Calculated properties

| Compound | Symmetry | Case | Theory | Result |
|---|---|---|---|---|
| Fe7AlB6 | P-1 | - | r²SCAN | bulk modulus K 230 GPa |
| Ir₃PdSi₂ | P-4m2, no. 115 | (210) slab | r²SCAN | surface energy σ 2.16 J/m² |